Simulation summary

MACE-MPA-0 (machine-learned potential) run on Ga2GeN in P6_3/mmc, hexagonal finished: atomic volume = 14.8 Å³/atom